Computed values

Task: estimate the DFT (PBEsol) result for the (111) surface of CrRh3 in Pm-3m, #221 (6.5 Å thick film).
Answer: surface formation energy 2.55 J m⁻²